Simulation summary

According to transition-state theory on r2SCAN-D4//ωB97M-V with Lindemann falloff, the gas-phase reaction Co(Me-amd)2 → CoH(Me-amd) + CH3NC(CH3)NCH2 (Me-amd: N,N'-dimethylacetamidinate) (remark: the same calculation in ωB97M-V missed its lab check on main-group rates; the saddle lies below the separated products; a ground state's spin is unsure; a bond opens before this saddle, over an unknown barrier) has a log10 of the upper-bound rate coefficient in s⁻¹ (300 °C, 100 Pa N2 buffer gas) of -4.3. According to a collision-limit estimate on ωB97M(2)//PBE0-D3(BJ) with Lindemann falloff, the gas-phase reaction Sc(Me-amd)3 → Sc(CH3NC(CH3)NCH2)(Me-amd)2 + H (Me-amd: N,N'-dimethylacetamidinate) (remark: not checked against measurements) has a log10 of the upper-bound rate coefficient in s⁻¹ (300 °C, 100 Pa N2 buffer gas) of -15.9.